First-principles data

Calculations on the formation of PtF* and HF* from PtF₂* and H* on the Si-terminated (011) facet of PtSi (unit cell with b < a < c) with optB88-vdW//rev-vdW-DF2 (remark: the same calculation in rev-vdW-DF2 missed its lab check; a lower minimum lies just before the saddle; only an estimate, as no saddle converged; further bonds break past the saddle) yield an activation barrier from the separately adsorbed reactants of 1.01 eV.
With one-shot HSE06 on r2SCAN+rVV10 orbitals and geometries, we obtain for a freestanding (100) film of orthorhombic TiO₂ (brookite, space group Pbca) with a thickness of 6 cation layers (H₂O adsorbed on both surfaces at 4 per 28 Å² each, indexed to lattice parameters 9.2, 5.4 and 5.1 Å) (remark: not checked against measurements; some molecules are loosely bound and turn easily; sensitive to the arrangement of H; one-shot gaps come out too wide in this compound; the k-mesh can miss a band edge) an electron affinity (from the bulk band edge, mean of both faces) of 3.08 eV.
With HISS, we obtain for an As dangling bond (backed by one Al, one Ga and one In) with added Cl near the interface of Al2O3 on As-terminated In0.5Ga0.5As(001) (0.8 Å into In₀.₅Ga₀.₅As from its As-terminated (001) underside, which forms interface 2 with Al₂O₃) (remark: one site in one model; the defect moves or rebonds away from this site; the site was built around H, so may be tight; a lower structure may be missing; the passivant doesn't stay bonded at the defect; includes a wider rearrangement of the stack; not checked against measurements) a passivation reaction energy (negative if exothermic) exchanging atoms with Cl2 molecules (Fermi level at mid-gap of In0.5Ga0.5As) of -1.35 eV and a passivation reaction energy (negative if exothermic) from HCl, releasing 1/2 H2 (Fermi level at mid-gap of In0.5Ga0.5As) of -0.33 eV.
With LAK + Boltzmann transport with a constant relaxation time, we obtain for Cu₂Mg Laves phase (structure optimized with r2SCAN) (remark: the same calculation in r2SCAN missed its lab check on Hall coefficients for a constant mean free path) an ordinary weak-field Hall coefficient at 295 K (negative if electron-like) of -1.17 ×10⁻¹⁰ m³/C.